Computed values

compound  symmetry  case  method  remark  surface formation energy [J/m2]
MoTaB  Cmcm  (001) face, film 6.3 angstroms in thickness  BEEF-vdW  doubtful: it includes the strain energy of another functional's geometry  3.5
SnGaPt4  P4/mmm  (101) face, film 10.2 angstroms in thickness  r2SCAN meta-GGA  -  1.4
WPd3Cu2  P4/mmm  (110) surface, 3.9 Å film  DFT (PBEsol)  -  2.2
CrMg2SrN4  Pmn2_1  (010) face, film 11.2 angstroms in thickness  HISS  doubtful: it includes the strain energy of another functional's geometry  1.1
BaCu2Al  P63/mmc  (10-10) surface, 11.1 Å film  DFT (PBEsol)  -  1.2
CuAg2Mg  Fm-3m  (110) face, film 11.1 angstroms in thickness  EAM (force field)  -  0.8
BeZn3Se4  I-42m  (100) surface, 8.3 Å film  DFT (PBEsol)  -  1.2
ZnHgO2  R-3m  (11-20) face, film 9.6 angstroms in thickness  DFT-LDA  doubtful: it includes the strain energy of another functional's geometry  0.7